With MS0, we obtain for the (10-11) surface of Ba-Pt-Al compound Ba2Pt2Al (R-3m, #166) (15.0 Å thick) (remark: doubtful: the cells may differ in a second way, such as a distortion that only some of them made, so their differences needn't come from the stated change) a work function of 2.85 eV.
With DFT-LDA, we obtain for a 2D form of manganese tantalum sulfide (MnTa2S6) (C2/m, #12) (1 monolayer) a work function of 5.70 eV.
Calculations on the (001) arsenopyrite-type RhSb2 surface (6.0 Å thick) with DFT-LDA yield a work function of 4.48 eV.
With HSE, we obtain for the (010) surface of Hf3Mo2Pd (Cmmm) (13.7 Å film) a work function of 4.53 eV.
Calculations on the (100) surface of NdScGe (I4/mmm) (6.4 Å film) with GGA-PBEsol yield a work function of 3.19 eV.
With vdW-DF-C09, we obtain for the (110) surface of Hf-Zr-Zn compound HfZr2Zn3 (P4/mmm, #123) (11.6 Å thick) a work function of 3.65 eV.
Calculations on the (001) surface of Sn3AsTe2 (C2/m) (6.6 Å film) with HSE yield a work function of 4.77 eV.
Calculations on the (100) surface of niobium nickel germanide (Nb2NiGe2) (C2/m, #12) (4.3 Å thick) with GGA-PBEsol yield a work function of 4.34 eV.